First-principles data

* PbTiBa2O6 (space group No. 225): GGA-PBEsol ΔEf -2.49 eV atom⁻¹
* CuLi4AsBrCl (space group No. 44): PET-OMat-S (machine-learned potential) lowest zone-center optical phonon frequency (negative if imaginary) -103.3 1/cm
* TiSiO4 (space group No. 82), +2% biaxial strain in the (001) plane, other dimensions held: rigid-ion Morse (force field) elastic strain energy 11.01 meV atom⁻¹, ⟨σ∥⟩ (tension positive) 4.234 GPa
* In2ZnNb (space group No. 123): GGA-PBEsol D(E) averaged from about 0.2 eV below to about 0.2 eV above EF 0.732 states/eV per atom, Fermi velocity averaged over the Fermi surface 3.994 10⁵ m/s, modulus of rigidity (Hill average) 41.51 GPa, polycrystalline Young's modulus (Hill) 110.8 GPa, elastic constant C11 145.1 GPa, elastic constant C12 83.59 GPa
* Rb3KBr3ClF4 (space group No. 38): LDA harmonic mean of the directional hole effective masses 2.197 m₀
* α-SnO (space group P4/nmm): LDA (remark: without LO-TO splitting) highest optical phonon frequency at Γ 485 1/cm
* BaCa2PBi (space group No. 99): HSE calculated band gap Eg 1.76 eV
* AuAl (space group P4/nmm): OFR2 D(E) averaged from about 0.4 eV below to about 0.4 eV above EF 0.276 states/eV per atom
* Ruddlesden-Popper Ba2ZrO4 (space group I4/mmm): HSE calculated band gap Eg 4.58 eV
* Bi3Mg4Sr2Sb (space group No. 38): r²SCAN maximum zone-centre vibrational frequency of the computational cell 298.0 1/cm, ΔE_mix vs. I4/mmm SrMg2Bi2 and I4/mmm SrMg2Sb2 1.011 meV atom⁻¹
* MoFr2OI5 (space group No. 107): r²SCAN (remark: not the ground state; without LO-TO splitting) highest optical phonon frequency at Γ 984 1/cm
* PtNa2Se2 (space group No. 36): HSE calculated band gap Eg 1.83 eV
* Zn3Mg2Se4Te (space group No. 160), -1.2% uniaxial strain along [1-100]: GGA-PBEsol lowest zone-center optical phonon frequency (negative if imaginary) 23.36 1/cm
* InAlWO6 (space group P-31c): r2SCAN+D3(BJ) (remark: without LO-TO splitting) highest optical phonon frequency at Γ 833 1/cm
* B6N2P2SbAs (space group No. 1): LDA electron effective mass 0.44 m₀
* ordered Hf0.5Zr2.5N (space group No. 5): r²SCAN ΔEf -1.05 eV atom⁻¹